HSE06 on r2SCAN geometries run on amorphous InGaZnO4 (cooled at 270 K/ps), O atom (bonded to 2 In, 1 Ga and 1 Zn; 3.20 Å from the defect) at interstitial H (charge -1; as a hydroxyl; nearest metals Zn at 2.5 Å, In at 2.7 Å, Ga at 2.9 Å, In at 3.0 Å and In at 3.0 Å) (remark: such values missed their lab check; a learned potential made the glass; it may ionize in a larger cell; metals trap two of the electrons, and in HSE06 such forms are almost never as stable as charge +1) finished: ¹⁷O QCC (C_Q) = -1.86 MHz
HSE run on Si, substitutional Pt (PtSi), charge +1, spin 1/2, about C3v symmetry, nucleus: Si with 4 Si at 2.35 to 2.36 Å, 5.88 Å from the atom with the most spin, mean of 3 alike finished: integrated spin magnetization in the atom's Voronoi volume = 0.010 electrons, PAW-sphere s spin population of the atom = 0.001 electrons, site-projected net spin of p character (PAW sphere) = 0.004 electrons